amorphous InGaZnO₄ quenched at 3 K/ps, Ga atom (bonded to 4 O at 1.82 to 1.89 Å), defect-free, quenched sample 7 | LAK on r2SCAN geometries (remark: such values missed their lab check; a learned potential made the glass) | ⁷¹Ga quadrupole coupling constant (C_Q) 16.0 MHz